Simulation summary

| crystal | space group | theory | remark | result |
|---|---|---|---|---|
| SnRuTe | Pmn2₁ | HSE06 | - | calculated E_gap 0.8 eV |
| CsCl-type HfNi | - | GGA-PBE | - | mass per unit volume 12.20 g/cm3; E_compound − E_competing phases 91 meV/atom; atomization energy per atom 6.00 eV/atom; DOS at EF 0.87 per eV per atom |
| IBr₂Cl₅ | P1 | rVV10 | - | net magnetization 0.0 μB per atom |
| CsBa₂LaS₄ | Cmmm | r2SCAN+rVV10 | - | V/N 32 Å^3/atom |
| Ir2MnAl | P4/mmm | r²SCAN | the magnetic order is undecided | maximum local moment m_max 3.64 μ_B; μ_0M_s 0.00 T; magnitude of the spin polarization at the Fermi level 0.0 %; ferromagnetic stabilization energy relative to the lowest competing magnetic order -3.1 meV per magnetic atom |
| Cs₃Pd₆Se₈ | Amm2 | r²SCAN | - | mass per unit volume 5.26 g/cm3; E_compound − E_competing phases 33 meV/atom; atomization energy per atom 3.49 eV/atom; DOS at EF 0.43 per eV per atom |
| Pb3WO6 | R3 | r2SCAN+rVV10 | - | mass per unit volume 9.76 g/cm3; E_compound − E_competing phases 60 meV/atom; atomization energy per atom 5.21 eV/atom |
| LiCuS | P-43m | HSE06 | - | formation enthalpy -0.9 eV/atom |
| Hf₂FeBe | Fm-3m | r²SCAN | - | formation enthalpy -0.1 eV/atom |
| Ti₂Mn₂AuAl | C2/m | r²SCAN | - | V/N 16 Å^3/atom |
| Cs₂CdO₂ | Pbcn | r2SCAN+rVV10 | - | formation enthalpy -1.3 eV/atom |
| Ca₂CoNiSi₆ | Amm2 | r²SCAN | the magnetic order is undecided | maximum local moment m_max 0.29 μ_B; μ_0M_s 0.00 T; magnitude of the spin polarization at the Fermi level 0.0 %; ferromagnetic stabilization energy relative to the lowest competing magnetic order -2 meV per magnetic atom |
| Zr₂Pt | I4/mcm | r²SCAN | - | formation enthalpy -0.8 eV/atom |
| Y3Au3Ga8 | Immm | r²SCAN | - | net magnetization 0.0 μB per atom |
| Fe₁₂ZnN₄ | Im-3 | r²SCAN | - | EFM − E_min (minimum over collinear and non-collinear orders) 32 meV per magnetic atom |
| lutetium oxide iodide (LuOI) | P4/nmm | r2SCAN+rVV10 | - | shear modulus G 26 GPa; modulus of elasticity in tension 65 GPa |